magnesium manganese tin oxide (MgMnSnO4) [Imma] was studied in r2SCAN+U, where its net magnetic moment μ equals 0.00 μ_B/atom.

thorium cobalt germanide (ThCo2Ge2) [I4/mmm] was studied in DFT (r2SCAN), where its bare Drude plasma energy equals 4.37 eV, its minimum Drude plasma frequency over polarization directions equals 3.89 eV, its lowest plasmon energy ħω_pl equals 16.41 eV, its percentage of solar radiation absorbed by an opaque slab equals 52 %, its visible transmittance T_vis at a film thickness of 10 nm equals 31 % and its width of the hyperbolic frequency range equals 0.00 eV.

PuZrF7 [P21] was studied in r2SCAN+U, where its saturation magnetisation μ_0M_s equals 0.38 T.

Sc6Ge2SiS3 [C2/m] was studied in DFT (r2SCAN), where its mean imaginary part of the interband dielectric function from 800 to 2500 nm equals 16.

barium technetium hydride (Ba2TcH6) [Fm-3m] was studied in DFT (r2SCAN), where its atomic volume equals 14.8 A^3/atom.

Within r2SCAN shifted to the HSE06 gap, thortveitite-type Cd2As2O7 is found to have a refractive index (589 nm, 17° from c) of 1.81, a n (E ∥ b, λ = 589 nm) of 1.83 and an index of refraction at 28° to the a-axis for a wavelength of 589 nm of 1.84.

SnBrCl [Pnma] was studied in r2SCAN+rVV10, where its average Bader volume of Sn equals 23.1 Å³, its average Bader volume of Br equals 35.1 Å³ and its average Bader volume of Cl equals 27.0 Å³.

La2CuAgAs2O2 [P-4m2] was studied in DFT (r2SCAN), where its average Bader volume of La equals 19.8 Å³, its average Bader volume of Cu equals 14.5 Å³, its average Bader volume of Ag equals 18.9 Å³, its average Bader volume of As equals 25.7 Å³ and its average Bader volume of O equals 13.4 Å³.

C13H14O2S2 [P-1] was studied in r2SCAN+rVV10, where its atomic volume equals 9.7 A^3/atom.

Within hybrid DFT (HSE06), Zn2(SeO3)Cl2 [P21/c] is found to have a computed bandgap energy of 5.67 eV.

nickel zinc phosphide (Ni8ZnP2) [P-1] was studied in DFT (r2SCAN), where its C45 equals -12.2 GPa, its C46 equals 5.3 GPa and its C56 equals 16.8 GPa.

Within DFT (r2SCAN), intermetallic MgIr6Ga5 [Cmmm] is found to have a modulus of elasticity in shear of 103 GPa, an elastic modulus (E) of 270 GPa, a Poisson's ratio of 0.31, a calculated density of 15.2 g/cm^3, a bulk modulus B of 234 GPa and a universal elastic anisotropy (A_U) of 0.00.